C-type yttrium sesquioxide, Pt incorporated on the Y sublattice, on the 24d site with 6 O neighbours at a mean 2.28 Å by HSE06 -> nearest-neighbour Pt–O distance, charge state +3 1.88 Å, Pt displacement from the ideal lattice site, charge state +3 0.01 Å, nearest-neighbour Pt–O distance, charge state +2 1.98 Å, Pt displacement from the ideal lattice site, charge state +2 0.04 Å, nearest-neighbour Pt–O distance, charge state +1 2.08 Å, Pt displacement from the ideal lattice site, charge state +1 0.09 Å
Hf0.5Zr0.5O2:Lu,Nb (12.5 and 12.5 cat%, respectively) in the monoclinic P21/c phase, stress-free, one quasi-random Hf12Zr12Lu4Nb4O64 cell by HSE06 on r²SCAN+rVV10 geometries (remark: not checked against measurements) -> theoretical band gap (counting any defect levels) 4.35 eV
Si–O bond cleavage in the silicon oxynitride cluster model Si(NHSiH3)(OSiH3)(OH)-OSiH3 by OH⁻ in aqueous solution, 3 further explicit waters, etchant at 1 mol/L, associative path by ωB97M-V/SMD//B3LYP-D4 (remark: this method missed its lab check; the change with temperature is unreliable) -> Δ‡G at 80 °C (greatest increase from the reactants or any preceding local minimum) 47.2 kJ/mol, log10(k_Eyring/s⁻¹) per bond at 80 °C with 1 mol/L etchant 5.9
Br-loss channel forming SnO⁻ in DEA to gaseous SnOBr by B2GP-PLYP-D3(BJ)//ωB97X-D3(BJ) (remark: not checked against measurements) -> thermodynamic threshold (T = 0 K) 0.57 eV
clean Ge(001)-2×1, reaction PH3(g) → PH2* + H* (dissociative adsorption; PH2 goes to the Ge atom and H to the P atom) at the two atoms of one dimer (bare Ge and bare P), 2.56 nm² cell by RPBE//r²SCAN+rVV10 (remark: r2SCAN+rVV10 missed its lab check on barriers) -> transition state energy with respect to the isolated reactants 0.44 eV, ΔE‡_rev 1.23 eV
a-InGaZnO4 (low density, 5.53 g/cc), O atom (bonded to 1 In, 1 Ga and 2 Zn; 2.72 Å from the defect) at an O vacancy (charge +2; the missing O was bonded to 1 Ga and 3 Zn; nearest metals Ga at 2.3 Å, Zn at 2.6 Å, Zn at 3.1 Å, Zn at 3.5 Å and Ga at 3.6 Å) by LAK on r²SCAN geometries (remark: such values missed their lab check; a learned potential made the glass; the sign means little, as η is near 1) -> ¹⁷O C_Q -3.60 MHz
atomic N adsorbed on bare α-Al2O3(0001), coverage 0.73 per nm² by rev-vdW-DF2//r²SCAN+rVV10 (remark: not checked against measurements) -> adsorption energy, negative when adsorption is favourable -1.30 eV, adsorption energy E_ads, with ½ E(N2) as the adsorbate reference 3.86 eV
unsupported 6-cation-layer ZrO2 (110) slab cleaved from the tetragonal P42/nmc phase, indexed on a 3.6 × 3.6 × 5.2 Å cell, with 1 × (O added as a peroxide) on each face per 26 Å² cell by r²SCAN+rVV10 (remark: not checked against measurements; only metastable; rough) -> E(triplet) − E(singlet) 3.9 eV
Si (elemental silicon), substitutional N atom adjacent to the O interstitial, in its lowest form at each charge by HSE06 -> ε(0/-1) − E_VBM at ΔV/V = -1.5% (hydrostatic) 0.923 eV, ε(0/-1) − E_VBM at ΔV/V = +1.5% (hydrostatic) 0.980 eV, (0/-1) charge transition level above the VBM at -1% strain under uniaxial stress along [110], most favorable defect orientation 0.852 eV, (0/-1) charge transition level above the VBM at +1% strain under uniaxial stress along [110], most favorable defect orientation 0.912 eV
gas-phase reaction RuCpMe(CO)2 → RuMe(CO)2 + Cp by a collision-limit estimate on ωB97M(2)//PBE0-D3(BJ) (remark: not checked against measurements; far from the other functionals) -> upper limit of log10 k∞ (k∞ in s⁻¹) at 200 °C -30.0, upper limit of log10 k∞ (k∞ in s⁻¹) at 300 °C -21.0, upper limit of log10 k∞ (k∞ in s⁻¹) at 400 °C -14.8
reaction Ti(CH3CH(CH3)O)4* + H* → Ti(CH3CH(CH3)O)3* + CH3CH(CH3)OH* on Si-terminated C54-TiSi2(111) by harmonic transition-state theory on RPBE//rev-vdW-DF2 (remark: the saddle is only one stage's, and another may be higher; DFT didn't follow the whole path) -> log10 k_fwd (s⁻¹ per site, unit coverages) at 200 °C -3.2, log10 k_fwd (s⁻¹ per site, unit coverages) at 300 °C -0.2, log10 k_fwd (s⁻¹ per site, unit coverages) at 400 °C 1.9, log10 kb (s⁻¹ per site, unit coverages) at 300 °C -1.1
adsorbate-free Ag(111) surface, ordered monolayer of the thiol C4H10S (R-SH → RS* + ½ H2, R = butyl), 3.97 molecules per nm², 2 per cell by BEEF-vdW on rev-vdW-DF2 geometries (remark: not checked against measurements) -> work function Φ of the uncoated substrate 4.67 eV
gas-phase elimination of an atomic bromine anion from MnBr(CO)2⁻ to leave Mn(CO)2 by ωB97M-V//ωB97X-D3(BJ) (remark: not checked against measurements; a ground state's spin is unsure; spin-contaminated) -> D(0 K) 2.27 eV
Si3Ge (space group P-4m2) with 12.5% of the Ge atoms replaced by N (1.5×10²¹ cm⁻³), ordered alloy, periodic array of neutral dopants, at the undoped r2SCAN lattice, site symmetry m, no spin-orbit coupling by r²SCAN (remark: not checked against measurements; another form is close in energy, and other methods may prefer it; one dopant per cell can't show mixed charge states) -> no. of free carriers per dopant (host conduction or valence band) 0.00
conversion of RuCl4* + SiCl3* to RuCl3* + SiCl4* on the Ru/Si-terminated (110) slab of RuSi in its CsCl-type phase by rev-vdW-DF2 (remark: this method missed its lab check; the barrier may be too low, as DFT didn't follow the whole path; only an estimate, as no saddle converged) -> activation barrier with respect to the separately adsorbed reactants 1.31 eV
gas-phase formation of Ir(CH3O)(CO)3 and HCl from IrCl(CO)3 and CH3OH by protonolysis by PW6B95-D3(BJ)//ωB97X-D3(BJ) (remark: the same calculation in ωB97M-V missed its lab check on transition metals' reaction enthalpies) -> heat of reaction ΔH at 298 K 92.2 kJ/mol
CCCHCCHCC adsorbed on the Ru (10-15) facet by r²SCAN+rVV10//rev-vdW-DF2 (remark: the same calculation in rev-vdW-DF2 missed its lab check) -> formation energy ΔEf with respect to gaseous CH4 and H2 8.06 eV
chlorine-doped penta-PdS2 monolayer, chlorine on the sulfur site, free-standing by r²SCAN+rVV10 (remark: not checked against measurements) -> E_form (neutral) relative to the isolated Cl2 molecule and α-S 0.35 eV
one Cr atom on free-standing graphene with a divacancy by RPBE on r²SCAN+rVV10 geometries (remark: the same calculation in r2SCAN+rVV10 missed its lab check) -> adsorption energy at the most stable site, relative to the isolated atom (positive = bound) 4.15 eV, transition-state energy for penetration relative to the free atom -3.53 eV, ΔE_min (ref. adatom on pristine sheet) -4.20 eV, energy difference between the penetration transition state and an adatom on the pristine sheet, positive if the transition state is higher -3.58 eV
gaseous dicobalt hexacarbonyl tert-butylacetylene (CCTBA), C atom (bonded to O and Co; one of 6 alike), isolated molecule by PBEsol ΔSCF on r²SCAN+rVV10 geometries -> binding energy Eb of the carbon 1s level with respect to the vacuum level on a scale anchored to one measured peak 293.17 eV, C 1s XPS peak shift in binding energy, referenced to C with 4 bonded H neighbours in CH4 vapour 2.33 eV
Si0.5Ge0.5(100)-(2×1), with one H on each dimer atom, Al atom (in C5H13AlO; bonded to O and 2 C, and to Ge of the surface) of reacted AlMe2(OiPr) (inserted into a surface Ge-Si bond), coverage 0.82 per nm² by HSE06 ΔSCF on r²SCAN+rVV10 geometries (remark: not checked against measurements; one random arrangement of the alloy; other products may be lower) -> relative Al 2p3/2 binding energy (zero at Al bonded to O and 2 C in gas-phase Me2AlOiPr) -1.99 eV
methylated a-SiO2 slab modeling SiOCH, bearing 2.8 Si-CH3 groups and 1.4 OH groups per nm², reaction [C4H7O2]* + Ru(EtCp)2 → EtCp* + [C4H7O2]Ru(EtCp) (Ru(EtCp)2 = bis(ethylcyclopentadienyl)ruthenium) at a full inhibitor layer of butanoic acid (bound by nPrCOOH + OH* → C4H7O2* + H2O; 0.7 per nm²), 1.45 nm² cell by rev-vdW-DF2//r²SCAN+rVV10 (remark: not checked against measurements; a higher saddle may lie on the way; from a constrained structure, not a true saddle; one patch of a glass that a learned potential made; the slab may have a lower form) -> TS energy relative to separated reactants 2.34 eV, barrier height measured from the adsorbed state 2.96 eV
the reaction HF* → F* + H* on Mo(110) precovered with 7.1 F per nm², 1.12 nm² cell by rev-vdW-DF2 -> dTS(F-H), breaking bond 1.21 Å, ν_imag of the transition state (magnitude, slab frozen) 1019 cm⁻¹, net Bader charge of the adsorbate at the transition state -0.43 e, ZPE correction to the forward barrier -0.16 eV
O at the Σ5(001) twist GB in fcc Cu, 1.56 solute atoms per nm² by PBEsol (remark: the same calculation in r2SCAN missed its lab check) -> min. E_seg, E(most stable segregation site) − E(most stable site in bulk Cu) -0.82 eV